Calculated properties

| Compound | System | Method | Remark | Transition-state energy referenced to the reactants at infinite separation [eV] | Transition-state energy difference between the inhibited and uninhibited surfaces (inhibited − uninhibited, each at its best site) [eV] |
|---|---|---|---|---|---|
| OH-terminated amorphous HfO$_{2}$ (6.7 OH nm⁻²) | reaction HfCl4 → HfCl3* + Cl* at a full inhibitor layer of FC6H4NH2 (bound by FC6H4NH2 + OH* → C6H5NF* + H2O; 3.3 per nm²), cell footprint 1.19 nm² | rev-vdW-DF2//r2SCAN+rVV10 | not checked against measurements; one patch of a glass that a learned potential made; the top may be a constrained point on the way into the layer; the top of the way in, as none of the reaction's own was located | 0.42 | 2.18 |